Computed values

According to PET-OMat-S (machine-learned potential), Sn4S5TeSe2 in Cm has a G_VRH of 21.35 GPa, an E_VRH of 53.29 GPa, a highest Γ-point phonon frequency of the simulation cell of 292.4 cm⁻¹, an enthalpy of mixing ΔH_mix from the R3m end members Sn4S5Se3 and Sn4S5Te3 of 5.093 meV/atom, a Hill-averaged Poisson ratio of 0.248 and a speed of sound (longitudinal, polycrystalline) of 3.639 km s⁻¹.
At the MACE-MPA-0 (machine-learned potential) level, ScZnAlO4 in R3m shows a G_VRH of 22.38 GPa, an E_VRH of 63.93 GPa, an elastic constant C11 of 196.1 GPa, an elastic constant C12 of 176.5 GPa, an elastic constant C13 of 82.21 GPa and an elastic constant C33 of 264.8 GPa.
According to PET-OMat-S (machine-learned potential), Si3Ge in P-4m2 has a G_VRH of 57.56 GPa, an E_VRH of 139.3 GPa, an alloy formation energy referenced to the Fd-3m phases of silicon and germanium of 15.12 meV/atom, a Hill-averaged Poisson ratio of 0.210, a speed of sound (longitudinal, polycrystalline) of 7.130 km s⁻¹ and an isotropic aggregate V_S of 4.321 km s⁻¹.
According to PBE+D3(BJ), Hf2TiS3Se3 in P3m1 has a G_VRH of 27.97 GPa, an E_VRH of 67.57 GPa, an elastic constant C11 of 125.5 GPa, an elastic constant C12 of 23.00 GPa and an elastic constant C13 of 10.91 GPa.
According to PET-OMat-S (machine-learned potential), In2SbAs in P-4m2 has a G_VRH of 21.11 GPa, an E_VRH of 54.56 GPa, an enthalpy of mixing ΔH_mix from the F-43m end members InSb and InAs of 16.23 meV/atom, a Hill-averaged Poisson ratio of 0.292, a speed of sound (longitudinal, polycrystalline) of 3.664 km s⁻¹ and an isotropic aggregate V_S of 1.985 km s⁻¹.
At the GFN1-xTB (tight binding) level, GaAl5AsP5 in Pmm2 shows a G_VRH of 35.83 GPa, an E_VRH of 91.83 GPa, a highest Γ-point phonon frequency of the simulation cell of 414.3 cm⁻¹, an enthalpy of mixing ΔH_mix from the Pmm2 end members GaAl5As6 and GaAl5P6 of -15.56 meV/atom, a Hill-averaged Poisson ratio of 0.281 and a hardness (Vickers, empirical estimate) of 5.410 GPa.
At the PET-OMAD-S (machine-learned potential) level, Pt4Al2P3I3 in P3m1 shows a G_VRH of 21.99 GPa, an E_VRH of 60.19 GPa, an elastic constant C11 of 128.5 GPa, an elastic constant C12 of 81.05 GPa, an elastic constant C13 of 50.62 GPa and an elastic constant C33 of 89.55 GPa.
At the PET-OMat-S (machine-learned potential) level, GaAlPSb in R3m shows a G_VRH of 30.98 GPa, an E_VRH of 78.48 GPa, an elastic constant C11 of 97.94 GPa, an elastic constant C12 of 33.12 GPa, an elastic constant C13 of 31.28 GPa and an elastic constant C33 of 118.3 GPa.
According to SevenNet-0 (machine-learned potential), Al6Ga2P7Sb in Cm has a G_VRH of 31.58 GPa, an E_VRH of 83.53 GPa, a highest Γ-point phonon frequency of the simulation cell of 431.1 cm⁻¹, an enthalpy of mixing ΔH_mix from the Cm end members Ga8P7Sb and Al8P7Sb of -1.741 meV/atom, a Hill-averaged Poisson ratio of 0.322 and a hardness (Vickers, empirical estimate) of 4.769 GPa.
According to PBE+D3(BJ), La4S3Se3 in Pmc2_1 has a G_VRH of 34.24 GPa, an E_VRH of 88.01 GPa and a Hill-averaged Poisson ratio of 0.285.
At the PET-OMAD-S+D3(BJ) (machine-learned potential) level, Lu2Sc3N5 in Immm shows a G_VRH of 165.2 GPa and an E_VRH of 389.1 GPa.
At the SevenNet-l3i5 (machine-learned potential) level, Pt2Pd4Si3 in Amm2 shows a G_VRH of 36.23 GPa, an E_VRH of 102.3 GPa and a Hill-averaged Poisson ratio of 0.412.